monoclinic Cr1 K1 P2 S2 Se5 (space group C2, no. 5)
functional: r2SCAN+rVV10
m*_DOS (electrons): 2.6 m_e
Nc at room temperature: 1e+20 cm⁻³
E(next same-spin CB) − E(lowest CB): 0.03 eV
effective hole mass: 2.0 m_e
hole DOS effective mass: 5.3 m_e
NV (300 K): 3.1e+20 cm⁻³

Rb3Mn2Br4Cl3 (space group Immm)
functional: r2SCAN+U+rVV10
occupation n_3p per Cl atom: 5.7
DOS-weighted average of E − E_VBM over occupied Cl 3p states: -2.00 eV

CuAu-ordered GaAlAs2 (space group P-4m2)
functional: r2SCAN shifted to the HSE06 gap
n(0): 3.03
optical permittivity ε_opt: 9.20
refractive index at a wavelength of 589 nm: 3.45
Δn(λ → ∞): 0.001
optical anisotropy Δn (589 nm): 0.019
direct optical absorption onset E_onset at 1 μm⁻¹: 1.96 eV

monoclinic Ge1 Sn2 Sr8 (space group C2/m, no. 12)
functional: r²SCAN
Sr 4d partial density of states at the Fermi level per eV per Sr atom: 0.33
Sn 5s partial density of states at the Fermi level per eV per Sn atom: 0.018
Sn 5p partial density of states at the Fermi level per eV per Sn atom: 0.17
Ge 4s partial density of states at the Fermi level per eV per Ge atom: 0.009
Ge 4p partial density of states at the Fermi level per eV per Ge atom: 0.26

tetragonal O4 Rb1 Tl1 U1 (space group I4mm, no. 107)
functional: r²SCAN
energy above the convex hull: 7 meV/atom
cohesive energy: 5.37 eV per atom
ρ_calc: 7.32 g/cc
spin-orbit-corrected formation energy per atom: -2.561 eV per atom

Fr2CeAgI6 (space group Fm-3m)
functional: r2SCAN+U
volume: 46.7 A^3/atom

monoclinic Ag5 Y1 (space group C2/m, no. 12)
functional: r²SCAN
imaginary part of the dielectric constant due to interband transitions at 0.5 eV: 66
imaginary part of the dielectric constant due to interband transitions at 0.75 eV: 45
imaginary part of the dielectric constant due to interband transitions at 1 eV: 28
imaginary part of the dielectric constant due to interband transitions at 1.25 eV: 17
imaginary part of the dielectric constant due to interband transitions at 1.5 eV: 13
imaginary part of the dielectric constant due to interband transitions at 2 eV: 9.7

orthorhombic Ag5 Al7 (space group Pmm2, no. 25)
functional: r²SCAN
G: 30.1 GPa
Young modulus: 82.1 GPa
Poisson's ratio: 0.36
ρ_calc: 6.15 g/cc
B: 100 GPa
universal elastic anisotropy (AU): 0.64

orthorhombic Ba1 In2 Sb4 (space group Pnma, no. 62)
functional: r2SCAN+rVV10
m*_DOS (electrons): 0.52 m_e
Nc at room temperature: 9.3e+18 cm⁻³
energy separation between the two lowest conduction bands: 0.00 eV
effective hole mass: 0.31 m_e
hole DOS effective mass: 0.29 m_e
NV (300 K): 3.8e+18 cm⁻³

tetragonal Co1 Fe2 Ge1 (space group P4/mmm, no. 123)
functional: r²SCAN
Fe 3d partial density of states at the Fermi level per eV per Fe atom: 0.53
Co 3d partial density of states at the Fermi level per eV per Co atom: 0.90
Ge 4s partial density of states at the Fermi level per eV per Ge atom: 0.045
Ge 4p partial density of states at the Fermi level per eV per Ge atom: 0.28

orthorhombic Ba4 Cu1 Pt3 (space group Pmm2, no. 25)
functional: r²SCAN
calculated bandgap: 0.00 eV

C9H9F3N2O3S (space group P21)
functional: r2SCAN+rVV10
elastic constant C46: 2.2 GPa